{"formula": "SiC", "sg": "F-43m", "case": "Al on Si's site at the Si core of the 90° Shockley partial, Burgers vector 1/6⟨112⟩, line along ⟨110⟩, glide plane (111), core structure: glide set, with the double-period reconstruction, one defect per 12.3 Å of line", "xc": "HSE06 on r²SCAN geometries", "remark": "the same calculation in r2SCAN missed its lab check in Si", "Eb to the dislocation (Eb > 0 attractive), EF at midgap, q_core = +1, q_bulk = -1 [eV]": 0.93, "binding energy to the dislocation in charge state -1 (positive = attractive) [eV]": 0.61}
{"formula": "InP", "sg": "F-43m", "case": "Ge on In's site at the In core of the 30° Shockley partial, Burgers vector 1/6⟨112⟩, line along ⟨110⟩, glide plane (111), core structure: glide set, with its core atoms paired along the line, one defect per 16.7 Å of line", "xc": "dielectric-dependent r²SCAN hybrid on r²SCAN geometries", "remark": "the same calculation in r2SCAN missed its lab check in Si; includes the potential of a charged line, which depends on the cell", "binding energy to the dislocation in charge state +1 (positive = attractive) [eV]": 0.96}
{"formula": "Si", "sg": "Fd3̄m, #227", "case": "substitutional Nb on the Si site at the 90° Shockley partial dislocation, Burgers vector 1/6⟨112⟩, line along ⟨110⟩, glide plane (111), core structure: glide set, with the single-period reconstruction, one defect per 15.4 Å of line", "xc": "dielectric-dependent r²SCAN hybrid on r²SCAN geometries", "remark": "the same calculation in r2SCAN missed its lab check", "binding energy to the dislocation in charge state 0 (positive = attractive) [eV]": 1.88}